First-principles data

With PBEsol, we obtain for NbV5W4 intermetallic [P4/mmm] a mean density of states in a window of roughly ±0.2 eV centred on EF of 0.977 states/eV per atom.

Calculations on Mg2BN2Br [C2/c] with r²SCAN yield a V/N of 15.4 Å^3/atom.

With r²SCAN+D3(BJ), we obtain for a 2D sheet of palladium tin sulfide PdSnS4 [P2/m] (1L nanosheet) a calculated direct gap Eg,dir of 1.343 eV.

Calculations on a neutral boron antisite on the iridium site in Ba2Ir2BGe2 [C2/m] (simulation box of 28 atoms) with rev-vdW-DF2 yield a mean density of states in a window of roughly ±0.4 eV centred on EF of 0.339 states/eV per atom.

Calculations on a (110) slab of vanadium tungsten germanide VWGe4 [C2/m] (9.1 Å thick) with PET-MAD-S 1.6 (machine-learned potential) yield a surface formation energy of 1.59 J/m^2.

Calculations on TiCrAl4Ga2 [P4/mmm] with MACE-MPA-0 (machine-learned potential) yield a V/N of 15.0 Å^3/atom.

With DD-RSH-CAM, we obtain for a neutral Nb interstitial in Li2BaNb2O7 [I4/mmm] (24-atom cell) (remark: doubtful) a net spin magnetisation per cell of 0.000 μB and a maximum local spin moment of 0.001 μB.

With HSE06, we obtain for Sr substituting for K in K2CoS2 [Ibam] (1 in 12) (remark: not the ground state) a unit-cell parameter a of 6.692 Å, a unit cell dimension b of 12.63 Å, a unit-cell edge length c of 6.147 Å, an avg. dopant–NN distance (10 neighbors) of 3.304 Å and a relative change in volume per atom of -1.967 %.

Calculations on a (001) slab of AgAl intermetallic [Fd-3m] (4.0 Å thick) with HISS yield a calculated Eg of 0.00 eV.

With HSE06, we obtain for indium-site mercury in scandium indium gallium nitride Sc2InGaN4 [R3m] (1 in every 4 substituted) a calculated largest Eg near the Fermi energy of 1.364 eV, a calculated energy of the lowest unoccupied state relative to the highest occupied state of 0.000 eV, a net spin magnetisation per cell of 1 μB and a maximum local spin moment of 0.157 μB.

With BLYP, we obtain for ordered Na0.25Li0.75S [C222] (remark: doubtful: it includes the strain energy of another functional's geometry) an excess enthalpy over a mechanical mixture of I4/mmm LiS and I4/mmm NaS of 21.42 meV per atom.

Calculations on the (100) surface of CaCoSi [P4/nmm] (17.4 Å film) with PET-OMat-S (machine-learned potential) yield a surface formation energy of 1.07 J/m^2.

Calculations on the manganese copper telluride MnCu3Te4 [P-43m] with r²SCAN yield a mean density of states in a window of roughly ±0.4 eV centred on EF of 0.588 states/eV per atom, a spin polarization near the Fermi level of 16.24 % and a maximum local spin moment of 3.684 μB.

Calculations on a 2D sheet of copper vanadium fluoride CuV2F12 [P-1] (1L nanosheet) with rVV10 yield a net magnetization of 0.07 μB/atom.

With SevenNet-l3i5 (machine-learned potential), we obtain for palladium-site gold in TaPd intermetallic [P4/nmm] (1 in every 16 substituted) a substitution energy E_sub of 0.40 eV.

With r²SCAN, we obtain for strontium-site potassium in Sr2Pd4In3Ga intermetallic [P-4m2] (1 in every 8 substituted) a unit-cell parameter a of 4.732 Å, a unit-cell edge length c of 10.16 Å, an avg. dopant–NN distance (18 neighbors) of 3.572 Å and a relative change in volume per atom of 0.150 %.

Calculations on strontium-site potassium in double perovskite strontium iron rhenium oxide [I4/m] (1 in every 6 substituted) with r²SCAN (remark: doubtful) yield a unit-cell parameter a of 5.558 Å, a unit-cell edge length c of 7.881 Å, an avg. dopant–NN distance (12 neighbors) of 2.817 Å and a relative change in volume per atom of -0.289 %.

With SevenNet-0 (machine-learned potential), we obtain for a neutral Ce vacancy in Sr2CeIrO6 [P21/c] (40-atom cell, from the pure elements) a defect formation enthalpy ΔHf of 7.99 eV.

With PBEsol, we obtain for yttrium-site calcium in ThSi2-type yttrium disilicide (1 in every 10 substituted) a mean density of states in a window of roughly ±0.4 eV centred on EF of 0.421 states/eV per atom.

Calculations on a (010) slab of rubidium calcium zinc selenide Rb2CaZn2Se4 [C2/m] (8.2 Å thick) with PBEsol yield an IP of 4.08 eV.

With LDA, we obtain for a (11-20) slab of BaPdNiGa intermetallic [R3m] (4.3 Å thick) a work function of 3.19 eV.

With HSE06, we obtain for CoIrCu4In6 intermetallic [C2/m] a mean density of states in a window of roughly ±0.4 eV centred on EF of 0.259 states/eV per atom.

Calculations on ordered SrTe0.75S0.25 [Pm-3m] with PBEsol yield an E_form of -1.78 eV/atom.

Calculations on a neutral Te vacancy (site 2 of 2) in a sheet of Mo2SSeTe2 (36-atom cell) with HSE06 (remark: doubtful) yield an IP of 5.57 eV.

Calculations on Tl2SnF2BrCl3 [C2] with HSE06 (remark: doubtful: it includes the strain energy of another functional's geometry) yield an excess enthalpy over a mechanical mixture of C2/m Tl2SnF2Cl4 and C2/m Tl2SnF2Br4 of -0.138 meV per atom.

With MACE-MPA-0 (machine-learned potential), we obtain for the (010) surface of WMo [Cmme] (4.5 Å film) a surface formation energy of 2.82 J/m^2.

With PBEsol, we obtain for the magnesium cadmium mercury telluride MgCd5HgTe7 [P1] a calculated largest Eg near the Fermi energy of 0.621 eV and a calculated energy of the lowest unoccupied state relative to the highest occupied state of 0.621 eV.

With HSE06, we obtain for a (100) film of Y4ScSb5 (about 14 Å thick ({310} on the underlying cubic axes), with La for the outermost Y) a calculated Eg of 0.00 eV.

Calculations on lithium-site tin in alpha-dilithium oxide (1 in every 16 substituted) with LDA (remark: doubtful: the moment doesn't fit the electron count, so bands are partly filled on this k-mesh) yield a net spin magnetisation per cell of 0.779 μB and a maximum local spin moment of 0.167 μB.

With r²SCAN, we obtain for ordered AlAs0.4Sb0.6 [R3m] a unit-cell parameter a of 4.230 Å and a unit-cell edge length c of 51.83 Å.

With PBEsol, we obtain for a neutral C-on-Cl antisite in RbNiC2N2Cl [I4/mmm] (28-atom cell, from the pure elements) a defect formation enthalpy ΔHf of 7.16 eV.

Calculations on Pt2Co3Cu3 intermetallic [C222] with mBEEF (remark: doubtful: the cell isn't fully relaxed) yield a net magnetization of 0.82 μB/atom.